Computed values

Within PET-MAD-S 1.6 (machine-learned potential), Pb$_3$Sn$_2$S$_5$ (space group No. 71) is found to have a formation energy from the elements of -0.59 eV per atom.
MgHfIrIn (space group F-43m) was studied in rSCAN, where its formation energy from the elements equals -0.52 eV per atom.
Cd$_3$Be$_3$Se$_5$Te (space group No. 156) was studied in TASK, where its calculated E$_g$^dir equals 2.382 eV.
Within sX-LDA, MgCu2SnSe3Te (space group Cm) is found to have a cell volume per atom of 24.8 Å³ per atom.
In2Al2NP3 (space group Pmm2) (-3% uniaxial strain along [010]) was studied in MVS, where its calculated VBM–CBM gap equals 0.80 eV.
Within DFT-PBEsol, Ba$_2$AuIn$_3$ (space group No. 8) ((001) plane strained biaxially by +1.5%) is found to have a minimum optical phonon frequency ω$_{min}$ at the Γ point (imaginary modes negative) of 42.70 cm^-1.
Within vdW-DF-cx, Sr2AsBr (space group #166) ((0001) in-plane biaxial strain of +2.4%) is found to have a strain-induced change in total energy of 6.809 meV per atom and an avg. in-plane stress (+ = tension) of 1.415 GPa.
ordered Sr$_{0.8}$Ca$_{0.2}$Te (space group No. 139) was studied in DFT-PBEsol, where its compression modulus equals 36 GPa.
Within r2SCAN0, SrCa4CdSe6 (space group C2/m) (-3.6% biaxial strain in the (010) plane) is found to have a calculated VBM–CBM gap of 3.83 eV.
Within hybrid DFT (HSE06), BaSr2CaSe4 (space group Cmmm) (-1.5% biaxial strain in the (010) plane) is found to have a calculated VBM–CBM gap of 2.81 eV.
ordered Ga$_{0.5}$Al$_{0.5}$Se (space group No. 187) was studied in DD-RSH-CAM, where its calculated VBM–CBM gap equals 2.27 eV.
Within DFT-PBEsol, ordered In$_{0.5}$Al$_{0.5}$N (space group No. 156) is found to have a direction-averaged hole mass m$_h$ (harmonic mean) of 0.401 m0.